| Compound | Symmetry | System | Functional | Remark | Result |
|---|---|---|---|---|---|
| SrCaTi2O6 | P4/mmm | - | PBEsol | doubtful: it includes the strain energy of another functional's geometry | formation energy -3.23 eV per atom |
| NdYAu2Bi4 | P4mm | - | PBEsol | - | formation energy -0.60 eV per atom |
| K2NiO2 | I4/mmm | -3% biaxial strain in the (001) plane, other dimensions held | PBEsol | - | largest spin moment on one atom 1.198 μB; energy relative to the unstrained cell 8.753 meV/atom; mean in-plane stress, positive in tension -2.400 GPa |
| Al<sub>5</sub>Cu | R-3c, #167 | - | PET-OMat-S (machine-learned potential) | - | bulk modulus 79 GPa |